Ag3In4Sb in Pm; GGA-PBEsol; DOS near EF (about ±0.4 eV) 0.366 states/eV per atom; G_Hill 9.31 GPa; polycrystalline Young's modulus (Hill) 26.30 GPa
Mo3VS8 in P-6m2; PBE+D3(BJ); DOS near EF (about ±0.4 eV) 0.157 states/eV per atom; degree of spin polarisation around EF -22.10 %; maximum local spin moment 0.726 μ_B
HfNbTi2O8 in Pmmm; r²SCAN; DOS near EF (about ±0.4 eV) 0.379 states/eV per atom
HfTa2C3 in I4/mmm, neutral Hf antisite on the Ta site (Hf_Ta), 30-atom host supercell; LAK; DOS near EF (about ±0.4 eV) 0.252 states/eV per atom
Ti2ZnSi in Pmmm; GGA-PBE; DOS near EF (about ±0.4 eV) 0.754 states/eV per atom
W2MoVS8 in Pmm2, Re dopant on a W site (Re_W) (site 1 of 2), substitution level 1/4; LDA; DOS near EF (about ±0.4 eV) 0.215 states/eV per atom
Ni2Al5 in P63/mmc, Co dopant on a Ni site (Co_Ni) (9-fold site), substitution level 1/8; r²SCAN; DOS near EF (about ±0.4 eV) 0.331 states/eV per atom
TaTi2C3 in Immm; GGA-PBEsol; DOS near EF (about ±0.4 eV) 0.261 states/eV per atom; Drude plasma energy ħω_p averaged over directions 5.545 eV; orientationally averaged ρλ figure of merit 10.66 10⁻¹⁶ Ω m²; excess enthalpy over a mechanical mixture of Fm-3m TaC and Fm-3m TiC -60.39 meV atom⁻¹
Ni2GeSi in Pmc21, Co dopant on a Si site (Co_Si), with 12.5% cobalt; GGA-PBE; DOS near EF (about ±0.4 eV) 0.388 states/eV per atom; degree of spin polarisation around EF -21.00 %; total spin moment per cell 2.014 μ_B; maximum local spin moment 1.729 μ_B
ThCu2Si2 in I4/mmm, neutral Cu vacancy (V_Cu), 25-atom host supercell; r2SCAN+D3(BJ); DOS near EF (about ±0.4 eV) 0.269 states/eV per atom
SnPtSe4 in P-3m1; LDA; DOS near EF (about ±0.4 eV) 0.245 states/eV per atom
Ti2CoNiSi2 in Pmn21; GGA-PBEsol (remark: doubtful: the average over energy may be far from the value at the Fermi level itself, and can even change the other way); DOS near EF (about ±0.4 eV) 0.702 states/eV per atom
GeSiCSn in P-4m2, neutral Si vacancy, 32-atom cell; GGA-PBE (remark: doubtful); DOS near EF (about ±0.4 eV) 0.203 states/eV per atom
NbW2MoSe8 in P-6m2, Bi dopant on a W site (Bi_W), with 12.5% bismuth; r2SCAN+D3(BJ); DOS near EF (about ±0.4 eV) 0.300 states/eV per atom
L11 NiCu in R-3m, neutral Cu vacancy (V_Cu), 32-atom host supercell; GGA-PBEsol (remark: doubtful); DOS near EF (about ±0.4 eV) 0.987 states/eV per atom
PdNi3Si4 in Pm, neutral Si vacancy (V_Si) (site 2 of 4), 32-atom host supercell; r²SCAN; DOS near EF (about ±0.4 eV) 0.268 states/eV per atom